Simulation summary

crystal	symmetry	functional	band gap by QSGW with the vertex [eV]	least direct gap by QSGW with the vertex [eV]
LiTlO2	No. 166	QSGW with the vertex	2.81	2.97